Simulation summary

r2SCAN+U+rVV10 predicts that the rhombohedral CuCOBF4 (11-20) surface in R3m, no. 160 has a surface energy σ of 0.2 J/m2. r²SCAN gives the cubic intermetallic Sc3Os4In (310) surface in Im-3m, no. 229 a surface energy σ of 1.9 J/m2. r²SCAN predicts that the (10-17) facet of rhombohedral Sm4Ti3O12 (samarium titanium oxide) in R-3, no. 148 has a surface energy σ of 1.3 J/m2. r²SCAN predicts that the orthorhombic IrGeP (110) surface in Pmn21, no. 31 has a surface energy σ of 1.4 J/m2. PBEsol gives the triclinic Bi3Rb4SbF16 (100) surface in P1, no. 1 a surface energy σ of 0.3 J/m2. r²SCAN gives the (011) facet of orthorhombic HfTi2O6 (hafnium titanium oxide) in Pbcn, no. 60 a surface energy σ of 1.2 J/m2. r2SCAN+rVV10 predicts that the cubic BF6P (110) surface in P213, no. 198 has a surface energy σ of 0.0 J/m2. r²SCAN gives the orthorhombic Cs2Se2S (110) surface in Pmc21, no. 26 a surface energy σ of 0.1 J/m2. r²SCAN predicts that the monoclinic AlBS3 (11-2) surface in Cc, no. 9 (remark: may be polar) has a surface energy σ of 0.5 J/m2. r²SCAN predicts that the orthorhombic LuLaO3 (210) surface has a surface energy σ of 1.4 J/m2. r2SCAN+rVV10 predicts that the zincblende CoN (110) surface has a surface energy σ of 1.8 J/m2. r2SCAN+rVV10 predicts that the (010) surface of Ag2AuTaS4 in Pmn21 has a surface energy σ of 0.3 J/m2. r²SCAN gives the rhombohedral NbAg2SbO6 (0001) surface in R3, no. 146 a surface energy σ of 0.4 J/m2. PBEsol predicts that the trigonal Sn3AsTe2 (01-12) surface in P-3m1, no. 164 has a surface energy σ of 0.3 J/m2. r²SCAN predicts that the (20-3) facet of monoclinic Sc2S3 (scandium sulfide) in C2/m, no. 12 has a surface energy σ of 0.5 J/m2. r2SCAN+rVV10 gives the (11-20) facet of hexagonal LiGaGe6 (lithium gallium germanide) in P61, no. 169 (remark: perhaps lowered by a distortion) a surface energy σ of 1.0 J/m2.